Calculated properties

According to N12, Ti3CN2 (Cmcm) has an average DOS within approximately ±0.4 eV of the Fermi level of 0.374 states/eV per atom.
According to HSE, an iron substitutional on platinum (Fe_Pt) in NiAs-type PtSn (1 in every 16 substituted) has an average DOS within approximately ±0.4 eV of the Fermi level of 0.292 states/eV per atom, a degree of spin polarisation around EF of -3.46 % and a largest local spin magnetic moment μ_spin of 2.999 μB.
At the r²SCAN level, TiNbZn6 (P4/mmm) shows an average DOS within approximately ±0.4 eV of the Fermi level of 0.521 states/eV per atom.
According to r²SCAN+rVV10, Mg3Ag4Al (R-3m) has an average DOS within approximately ±0.4 eV of the Fermi level of 0.249 states/eV per atom.
According to r²SCAN, a neutral fluorine interstitial defect (F_i) in In3Al2N3As2 (Cm) (periodic cell with 30 atoms) has an average DOS within approximately ±0.4 eV of the Fermi level of 0.069 states/eV per atom.
According to HISS, As3Se2 (R-3m) has an average DOS within approximately ±0.4 eV of the Fermi level of 0.348 states/eV per atom.
According to TM, a mercury substitutional on aluminum (Hg_Al) (13-fold site) in MnNi2Al3 (P4/mmm) (1 in every 12 substituted) has an average DOS within approximately ±0.4 eV of the Fermi level of 0.492 states/eV per atom, a degree of spin polarisation around EF of -5.49 %, a total magnetic moment per cell of 10.25 μB and a largest local spin magnetic moment μ_spin of 2.676 μB.
According to rev-vdW-DF2, Ti4InBiN2 (P-6m2) has an average DOS within approximately ±0.4 eV of the Fermi level of 0.637 states/eV per atom.